{"formula": "GeSi2C3", "sg": "#156", "xc": "DFT-PBE", "length of lattice vector a [Å]": 3.149, "c [Å]": 7.971}
{"formula": "NbTa2C3", "sg": "#12", "case": "point defect S(C) (site 2 of 2), 1 in 15", "xc": "DFT-PBEsol", "length of lattice vector a [Å]": 5.495, "b lattice parameter [Å]": 9.521, "c [Å]": 3.172, "doped-site bond distance d_avg, averaged over the 6 nearest neighbours [Å]": 2.447, "relative change in volume per atom [%]": 2.949}